Simulation summary

LaPdGe (lanthanum palladium germanide) (P6_3/mmc)
functional: r²SCAN
total magnetic moment per atom: 0.00 μB per atom

Ni-Rh-Ir compound NiRhIr2 (P4mm)
functional: r²SCAN
total magnetic moment per atom: 0.16 μB per atom

ZnHfS3 (zinc hafnium sulfide) (Pnma)
functional: r²SCAN
total magnetic moment per atom: 0.00 μB per atom

Ac2CuSi2 (actinium copper silicide) (Cmcm)
functional: r²SCAN
total magnetic moment per atom: 0.15 μB per atom

NaTaTe2 (sodium tantalum telluride) (P6_3/mmc)
functional: r2SCAN+rVV10
total magnetic moment per atom: 0.00 μB per atom

Th-Al compound ThAl2 (Fd-3m)
functional: r²SCAN
total magnetic moment per atom: 0.00 μB per atom

Li-Lu-Os compound LiLu2Os (Fm-3m)
functional: r²SCAN
total magnetic moment per atom: 0.00 μB per atom

zircon (ZrSiO4)
functional: r²SCAN
total magnetic moment per atom: 0.00 μB per atom